First-principles data

compound  space group  case  functional  remark  result
hexagonal CoGa$_9$Y  P6$_3$/mmc  -  PBE  -  net moment 0.00 μB/atom
LiFeNbO4  Imma  +2.4% uniaxial strain along [100]  LDA  doubtful  density of states within about 0.4 eV of the Fermi level 0.374 states/eV per atom
monoclinic AlMo$_3$W$_2$  Pm  (100) plane strained biaxially by +2%  PET-MAD-S 1.6 (machine-learned potential)  -  volume 16.1 Å³/atom
half-Heusler BiLaPt  -  -  MACE-MPA-0 (machine-learned potential)  -  volume 27.9 Å³/atom